DFT results

Formula	Space group	Functional	Result
Ba$_2$LaInSe$_4$	P2/m, No. 10	r²SCAN+rVV10	ΔE$_f$ -1.92 eV atom⁻¹
Ba$_3$Cu$_2$	P4/mbm, No. 127	DFT-r2SCAN	V$_{zz}$ at the Cu nucleus -2.33 ×10²¹ V/m²; electric field gradient asymmetry η at the copper nucleus 0.65; magnitude of the Cu quadrupole coupling constant 12.4 MHz; highest pure quadrupole resonance frequency of copper 6.62 MHz
palladium diarsenide (PdAs$_2$)	C2/c, No. 15	DFT-HSE06	computed direct band gap 0.92 eV; computed fundamental gap including spin–orbit effects 0.78 eV
YCo2B2C	I4/mmm	DFT-r2SCAN	worst-axis ρ$_{0λ}$ 22.4 ×10⁻¹⁶ Ω m²
Y$_2$NiRh$_4$As$_3$	P-4m2, No. 115	DFT-r2SCAN	average Bader charge of Y 1.79 e; average Bader charge of Ni -0.02 e; average Bader charge of Rh -0.63 e; average Bader charge of As -0.35 e
RhIr$_3$	Cmmm, No. 65	DFT-r2SCAN	unscreened intraband plasma energy 9.95 eV; minimum Drude plasma frequency over polarization directions 9.86 eV; plasmonic figure of merit −ε′/ε″ at 633 nm 0.67; fraction of incident sunlight absorbed by an opaque specimen 19 %; visible light transmittance of a 10 nm film 9 %; width of the hyperbolic region 0.00 eV
Y$_3$RhPt$_2$Zn$_3$	P-62m, No. 189	DFT-r2SCAN	unscreened intraband plasma energy 3.58 eV; minimum Drude plasma frequency over polarization directions 3.25 eV; lowest bulk plasmon energy 13.81 eV; plasmonic figure of merit −ε′/ε″ at 633 nm 0.62; fraction of incident sunlight absorbed by an opaque specimen 38 %; visible light transmittance of a 10 nm film 37 %
BaMgAgAl2	Imm2	DFT-r2SCAN	elastic tensor component C$_{11}$ 95.7 GPa; elastic tensor component C$_{12}$ 14.8 GPa; elastic tensor component C$_{13}$ 38.0 GPa; elastic tensor component C$_{22}$ 93.7 GPa; elastic tensor component C$_{23}$ 33.3 GPa; elastic tensor component C$_{33}$ 70.7 GPa